Computed values

Crystal, Symmetry, Case, Functional, Remark, Result
cubic perovskite SrCoO3, "Pm-3m, cubic", in the ferromagnetic phase, MS2, -, E_f -1.9 eV atom⁻¹
SnSi2C3, P63mc, -, PET-OMat-S (machine-learned potential), -, K_0 169 GPa
tetragonal AlNbO4, "P-4m2, tetragonal", -, MACE-MPA-0 (machine-learned potential), -, C11 332.0 GPa; C12 256.9 GPa; C13 78.19 GPa; C33 265.1 GPa; C44 -423.4 GPa
rhombohedral Hf3N2, "R3m, rhombohedral", -, GGA-PBEsol, -, average volume per atom 14 Å³ per atom
TiWO5, Pmc21, +0.75% shear strain between [001] and [010], GGA-PBEsol, doubtful: the cell may not be fully relaxed, CBM effective mass 0.99 m_0
In2GaAsSb2, P3m1, at 4.5 GPa, GGA-PBE, without LO-TO splitting, ω_max(Γ) 223 1/cm
cubic ZrCd3, "Pm-3m, cubic", -, GGA-PBEsol, -, E_f -0.1 eV atom⁻¹
tetragonal CSn9, "I-4, tetragonal", -, GGA-PBEsol, -, average volume per atom 30 Å³ per atom